First-principles data

Compound	Space group	System	Theory	Volume [Å³ per atom]
tetragonal Ba4CaTe5	I4/mmm, tetragonal	+2.4% biaxial strain in the (110) plane	rev-vdW-DF2	43